Computed values

GeHF₂-SiH₃ + CH3C(O)OOH reaction in water (Ge-Si bond oxidation, cluster model of SiGe), 3 more waters included explicitly, 1 mol dm⁻³ etchant, oxidation proceeds stepwise | LC-ωPBE-D3(BJ)/SMD//B3LYP-D4 (remark: this method missed its lab check; the change with temperature is unreliable; ωB97M-V's barriers for Ge and SiGe are far above those from measured etch rates) | log10 k (Eyring, per bond, k in s⁻¹, 80 °C, 1 M etchant): -2.3
H₃PO₄-aided Si-O hydrolysis step in aqueous etching of Al silicate (cluster model Si(OH)₃-OAl(OH)₂(H₂O)), associative pathway, 3 additional explicit waters, etchant concentration 1 mol/L | PBE0-D3(BJ)/SMD//B3LYP-D4 (remark: this method missed its lab check; the change with temperature is unreliable; the metal has fewer neighbors than in many solids, so may react far more easily than its film; the metal may hold too few waters; forms with a further bridge, which can be much lower, were left out) | log10 k (Eyring, per bond, k in s⁻¹, 80 °C, 1 M etchant): 0.8 | log10 k (Eyring, per bond, k in s⁻¹, 160 °C, 1 M etchant): 2.9
Si–Ge bond oxidation by H₂O₂ in aqueous solution for the Si(OSiH₃)₃-GeH₃ cluster model of SiGe beneath its native oxide, 3 more waters included explicitly, 1 mol dm⁻³ etchant, oxidation proceeds stepwise | r2SCAN-D4/SMD//B3LYP-D4 (remark: this method missed its lab check; the change with temperature is unreliable; ωB97M-V's barriers for Ge and SiGe are far above those from measured etch rates) | log10 k (Eyring, per bond, k in s⁻¹, 80 °C, 1 M etchant): -1.8
H₃O⁺-promoted hydrolysis of the Si–N bond of the Si3N4 model cluster Si(NH₂)(OH)₂-NHSiH₃ in water, associative pathway, 3 additional explicit waters, etchant concentration 1 mol/L | ωB97M-V/C-PCM//B3LYP-D4 (remark: this method missed its lab check; the change with temperature is unreliable; ωB97M-V's Si-N barriers are far below those from measured etch rates) | log10 k (Eyring, per bond, k in s⁻¹, 80 °C, 1 M etchant): 8.3 | log10 k (Eyring, per bond, k in s⁻¹, 160 °C, 1 M etchant): 8.3
the aqueous oxidation of the Si-Si bond of SiH2(OH)-SiH2PH2 (a cluster model of phosphorus-doped silicon) by peracetic acid, 3 further explicit waters, etchant at 1 mol/L, multistep oxidation | ωB97M-V/C-PCM//B3LYP-D4 (remark: this method missed its lab check; the change with temperature is unreliable) | log10 k (Eyring, per bond, k in s⁻¹, 80 °C, 1 M etchant): -2.4
the aqueous cleavage of the Si-O bond of Si(OSiH3)2(CH3)-OSiH3 (a cluster model of a low-k organosilicate) by HCl, 3 further explicit waters, etchant at 1 mol/L, its parts already together, direct path with no adduct | r2SCAN-D4/SMD//B3LYP-D4 (remark: this method missed its lab check; the change with temperature is unreliable) | log10 of the pseudo-first-order Eyring rate constant per bond in s⁻¹ at 80 °C and 1 mol/L preassociated etchant: -3.4
HF-mediated Ge–O bond scission in the GeO₂ model cluster GeF₃-OGe(OH)₃ in water, associative pathway, 3 additional explicit waters, etchant concentration 1 mol/L | LC-ωPBE-D3(BJ)/SMD//B3LYP-D4 (remark: this method missed its lab check; the change with temperature is unreliable) | log10 k (Eyring, per bond, k in s⁻¹, 80 °C, 1 M etchant): 8.1
the aqueous cleavage of the Y-O bond of Y(OH)2(H2O)-OY(OH)2(H2O) (a cluster model of Y2O3) by HF, 3 further explicit waters, etchant at 1 mol/L, a path on which the metal first binds the new group | PBE0-D3(BJ)/SMD//B3LYP-D4 (remark: this method missed its lab check; the change with temperature is unreliable; the metal has fewer neighbors than in many solids, so may react far more easily than its film; the metal may hold too few waters; ωB97M-V's barriers on metals are below measured ones; forms with a further bridge, which can be much lower, were left out) | log10 k (Eyring, per bond, k in s⁻¹, 80 °C, 1 M etchant): 8.5
aqueous-phase Si–C scission by OH⁻ in the Si(OH)₃-CH₂SiH₃ cluster model of SiC or SiCO, 1 further explicit water, etchant at 1 mol/L, associative path | r2SCAN-D4/SMD//B3LYP-D4 (remark: this method missed its lab check; the change with temperature is unreliable; with so few waters the separated reactants lie too high, so the etchant seems too reactive) | log10 k (Eyring, per bond, k in s⁻¹, 80 °C, 1 M etchant): -0.5
aqueous cleavage of the Si-H bond of Si(BH3⁻)(SiH3)(OH)-H (a cluster model of silicon with boron) by HF2⁻, adduct-free direct pathway, 1 M etchant, 3 added explicit waters | LC-ωPBE-D3(BJ)/SMD//B3LYP-D4 (remark: this method missed its lab check; the change with temperature is unreliable; continuum solvation is poor at so high a charge) | log10 k (Eyring, per bond, k in s⁻¹, 80 °C, 1 M etchant): -3.6
H₂PO₄⁻-assisted hydrolysis of the Si–O bond in Si(OH)₃-OSi(OH)₃ (SiO₂ cluster model) in aqueous solution, associative pathway, 3 additional explicit waters, etchant concentration 1 mol/L | PBE0-D3(BJ)/SMD//B3LYP-D4 (remark: this method missed its lab check; the change with temperature is unreliable) | log10 k (Eyring, per bond, k in s⁻¹, 80 °C, 1 M etchant): 2.2 | log10 k (Eyring, per bond, k in s⁻¹, 160 °C, 1 M etchant): 3.6
aqueous cleavage of the Si-H bond of Si(OSiH3)3-H (a cluster model of silicon's native oxide) by HF2⁻ with NH4⁺, 1 M pre-complexed etchant, +3 explicit H2O, associative route | PBE0-D3(BJ)/SMD//B3LYP-D4 (remark: this method missed its lab check; the change with temperature is unreliable) | log10 of the pseudo-first-order Eyring rate constant per bond in s⁻¹ at 80 °C and 1 mol/L preassociated etchant: -0.1
HO₂⁻-induced Mo–O scission in MoO₂(OH)-OMoO₂OH (a cluster mimicking MoO₃) in aqueous medium via a pathway that preserves the reagent's O–O bond, 3 additional explicit water molecules, 1 M etchant, pathway in which the metal first binds the incoming group | PBE0-D3(BJ)/SMD//B3LYP-D4 (remark: this method missed its lab check; the change with temperature is unreliable; the vibrations don't confirm a saddle; the metal has fewer neighbors than in many solids, so may react far more easily than its film; the metal may hold too few waters; ωB97M-V's barriers on metals are below measured ones; forms with a further bridge, which can be much lower, were left out) | log10 k (Eyring, per bond, k in s⁻¹, 80 °C, 1 M etchant): 4.3
Ge-Ge bond cleavage by HF in the germanium cluster model GeH(OH)₂-GeH₃ in water, associative pathway, 3 additional explicit waters, etchant concentration 1 mol/L | PBE0-D3(BJ)/SMD//B3LYP-D4 (remark: this method missed its lab check; the change with temperature is unreliable; ωB97M-V's barriers for Ge and SiGe are far above those from measured etch rates) | log10 k (Eyring, per bond, k in s⁻¹, 80 °C, 1 M etchant): -9.4
aqueous Si–Br bond cleavage in SiH₃-Br by H2O with the assistance of HF, associative pathway, 3 additional explicit waters, etchant concentration 1 mol/L | ωB97M-V/C-PCM//B3LYP-D4 (remark: this method missed its lab check; the change with temperature is unreliable; rough, as its top isn't a saddle) | log10 k (Eyring, per bond, k in s⁻¹, 80 °C, 1 M etchant): 6.5
H₃O⁺-promoted hydrolysis of the Si–N bond of the Si3N4 model cluster Si(NH₂)₂(OH)-NHSiH₃ in water, no further explicit waters, etchant at 1 mol/L, associative path | PBE0-D3(BJ)/SMD//B3LYP-D4 (remark: this method missed its lab check; the change with temperature is unreliable; probably overstates the barrier, as another protonated group would leave first; with so few waters the separated reactants lie too high, so the etchant seems too reactive; ωB97M-V's Si-N barriers are far below those from measured etch rates) | log10 k (Eyring, per bond, k in s⁻¹, 80 °C, 1 M etchant): -4.1 | log10 k (Eyring, per bond, k in s⁻¹, 160 °C, 1 M etchant): -1.0